Computed values

Compound; Space group; System; Theory; Result
SiH3I; Pmn21; P = 3 GPa; HSE06+D3; computed band gap 3.7 eV
CaBeSbH; P3m1; -; PET-OMat-S (machine-learned potential); frequency of the lowest Γ-point optical mode (negative values denote imaginary frequencies) 147.2 cm-1
TaNb3C2As2; P3m1; -; GGA-PBEsol; average volume per atom 14 Å³ per atom
Lu3AsS2; P-3m1; -; GGA-PBEsol; "elastic stiffness constant C33 154.1 GPa; elastic stiffness constant C44 88.84 GPa; directionally averaged bare plasma frequency 5.231 eV; bare in-plane plasma frequency ωp,ab 5.438 eV; free-carrier plasma energy in the c direction 4.791 eV; orientation-averaged ρλ product 14.77 10⁻¹⁶ Ω m²"